First-principles data

At the r2SCAN+rVV10 level, the reaction Si-H + H2O → Si-OH + H2 of one molecule with one Si-H bond in hydrogenated amorphous SiCN with 21 atomic percent hydrogen (simulated as Si46N32C26H28) (at one 1.48 Å bond picked as typical, with the attacked Si bonded to 1 H, 1 N and 2 C, and the leaving H to 1 Si, in the product) (remark: the glass is a bond-switching model) shows a Bader charge on the attacked Si atom of 2.95 e and a Bader charge q of the O from the incoming molecule of -1.50 e.

According to r2SCAN+rVV10, the reaction Si-N + HCl → Si-Cl + H-N of one molecule with one Si-N bond in amorphous SiOCN with 11% H (modelled as Si40O40N18C10H14) (at one 1.75 Å bond picked for a low product, with the attacked Si bonded to 2 O and 2 N, and the leaving N to 3 Si at angles of 125° and 126° to the bond, at the transition state) (remark: the glass is a bond-switching model; the highest of 2 saddles) has a Bader charge on the attacked Si atom of 3.11 e, a q_Bader(leaving N) of -2.01 e, a Bader charge q of the Cl from the incoming molecule of -0.75 e and a transferred-H Bader charge of 0.46 e.

At the r2SCAN+rVV10 level, the reaction Si-CH3 + HF → Si-F + CH4 of one molecule with one Si-CH3 bond in organosilicate glass (SiCOH) with two methyl groups to three Si (modelled as Si27C18O45H54) (at one 1.83 Å bond picked as typical, with the attacked Si bonded to 3 O and 1 C, and the leaving C to 3 H and 1 Si at angles of 108°, 111° and 113° to the bond, with the molecule beside it, before it reacts) (remark: the glass is a bond-switching model) shows a Bader charge on the attacked Si atom of 3.15 e, a q_Bader(leaving C) of -0.75 e, a Bader charge q of the F from the incoming molecule of -0.80 e and a transferred-H Bader charge of 0.76 e.

According to r2SCAN+rVV10, the reaction Si-C + NH3 → Si-NH2 + H-C of one molecule with one Si-C bond in amorphous SiBCN containing 8 atomic percent hydrogen (modeled as Si28B24N54C8H10) (one representative site, still adsorbate-free, r(Si–C) = 1.82 Å, first shell of attacked Si: 3 N + 1 C, of leaving C: 2 B + 2 Si, at 104°, 111° and 119° from the C–Si bond) (remark: the glass is a bond-switching model) has a Bader charge on the attacked Si atom of 3.03 e and a q_Bader(leaving C) of -2.74 e.

At the r2SCAN+rVV10 level, the reaction Si-O + H2 → Si-H + H-O of one molecule with one Si-O bond in fluorinated silicate glass (SiOF) containing 7 at.% F (Si36F8O68 cell) (saddle-point geometry for one typical bond, originally r(Si–O) = 1.62 Å, θ(Si–O–Si) = 142°, CN(attacked Si) = 4 O, CN(leaving O) = 2 Si) (remark: the glass is a bond-switching model) shows a Bader charge on the attacked Si atom of 3.22 e, a q_Bader(leaving O) of -1.54 e, an atoms-in-molecules (AIM) net charge of the molecule's attacking hydrogen of -0.59 e and a transferred-H Bader charge of 0.56 e.

According to r2SCAN+rVV10, the reaction Si-O + H2 → Si-H + H-O of one molecule with one Si-O bond in glassy HfSiO4 (with the unreacted molecule near a typical 1.62 Å bond between the Si to be attacked (4 O neighbors) and the leaving O (2 Si neighbors, bond angle 133°)) (remark: a learned potential made the glass) has a Bader charge on the attacked Si atom of 3.25 e, a q_Bader(leaving O) of -1.63 e, an atoms-in-molecules (AIM) net charge of the molecule's attacking hydrogen of 0.00 e and a transferred-H Bader charge of 0.00 e.

According to r2SCAN+rVV10, the reaction Si-O + HCl → Si-Cl + H-O of one molecule with one Si-O bond in P2O5-SiO2 glass with an atomic ratio Si:P of 8:1 (model composition Si32P4O74) (with the unreacted molecule near a typical 1.61 Å bond between the Si to be attacked (4 O neighbors) and the leaving O (2 Si neighbors, bond angle 158°)) (remark: the glass is a bond-switching model) has a Bader charge on the attacked Si atom of 3.28 e, a q_Bader(leaving O) of -1.64 e, a Bader charge q of the Cl from the incoming molecule of -0.39 e and a transferred-H Bader charge of 0.38 e.

According to r2SCAN+rVV10, the reaction Si-O + NH3 → Si-NH2 + H-O of one molecule with one Si-O bond in CH2-bridged OSG (SiCOH) with CH2 at 25% of the bridging sites (modeled as Si32C16O48H32) (before the reactant molecule is introduced, at a 1.62 Å bond chosen as representative, target Si bound to 4 O, leaving-group O shared by 2 Si with a bridging angle of 144°) (remark: the glass is a bond-switching model) has a Bader charge on the attacked Si atom of 3.27 e and a q_Bader(leaving O) of -1.64 e.

At the r2SCAN+rVV10 level, the reaction Si-O + H2O → Si-OH + H-O of one molecule with one Si-O bond in glassy Y2Si2O7 (at one 1.64 Å bond picked as typical, with the attacked Si bonded to 4 O, and the leaving O to 1 Si and 2 Y at angles of 97° and 124° to the bond, before the molecule comes) (remark: a learned potential made the glass) shows a Bader charge on the attacked Si atom of 3.22 e and a q_Bader(leaving O) of -1.54 e.

At the r2SCAN+rVV10 level, the reaction Si-CH3 + H2 → Si-H + CH4 of one molecule with one Si-CH3 bond in methylated silica glass (SiCOH) with three Si atoms per methyl group (simulation cell Si30C10O55H30) (at one 1.84 Å bond picked for a low transition state, with the attacked Si bonded to 3 O and 1 C, and the leaving C to 3 H and 1 Si at angles of 109°, 110° and 115° to the bond, before the molecule comes) (remark: the glass is a bond-switching model) shows a Bader charge on the attacked Si atom of 3.15 e and a q_Bader(leaving C) of -0.76 e.

At the r2SCAN+rVV10 level, the reaction Si-O + H2 → Si-H + H-O of one molecule with one Si-O bond in hydrogen-free a-SiOC containing 9 at.% carbon (Si42C10O64 cell) (before the molecule arrives, at one 1.67 Å bond selected for its low-energy transition state, attacked Si coordinated to 4 O, leaving O to 2 Si at 158° to that bond) (remark: the glass is a bond-switching model) shows a Bader charge on the attacked Si atom of 3.26 e and a q_Bader(leaving O) of -1.63 e.

At the r2SCAN+rVV10 level, the reaction Si-Si + H2 → Si-H + H-Si of one molecule with one Si-Si bond in hydrogenated a-Si containing 10 atomic percent hydrogen (represented by H12Si108) (at one 2.33 Å bond picked as typical, with the attacked Si bonded to 4 Si, and the leaving Si to 4 Si at angles of 89°, 111° and 134° to the bond, at the transition state) (remark: a learned potential made the glass; other bonds change too) shows a Bader charge on the attacked Si atom of 0.61 e, a q_Bader(leaving Si) of 0.13 e, an atoms-in-molecules (AIM) net charge of the molecule's attacking hydrogen of -0.44 e and a transferred-H Bader charge of -0.44 e.